At the r2SCAN+D3(BJ) level, a neutral Zr-on-Ca antisite in Ca6ZrSe8 (Fm-3m) (30-atom cell) (remark: doubtful: the moment doesn't fit the electron count, so bands are partly filled on this k-mesh) shows a theoretical widest band gap in the vicinity of the Fermi level of 1.485 eV and a theoretical gap between the highest occupied and lowest unoccupied levels of 0.000 eV.

At the DD-RSH-CAM level, a Co dopant on a Mg site (4-fold site) in Mg2SiO4 (Cmc2_1) (substituted fraction x = 1/12) shows a theoretical widest band gap in the vicinity of the Fermi level of 8.500 eV, a theoretical gap between the highest occupied and lowest unoccupied levels of 8.500 eV, a net spin magnetization integrated over the cell of 3 μB and a maximum site-projected spin moment of 2.785 μB. Measurements on undoped Mg2SiO4 (forsterite, Pnma) find a band gap of 8.8 eV (298 K, approximate value).

At the HSE06 level, MgCN2 (R-3m) shows a theoretical widest band gap in the vicinity of the Fermi level of 5.090 eV and a theoretical gap between the highest occupied and lowest unoccupied levels of 5.090 eV.

According to DSH, a neutral Te-site vacancy (site 2 of 8) in Bi4Sb2SeTe8 (P3m1) (45-atom supercell) has a theoretical widest band gap in the vicinity of the Fermi level of 0.605 eV and a theoretical gap between the highest occupied and lowest unoccupied levels of 0.605 eV.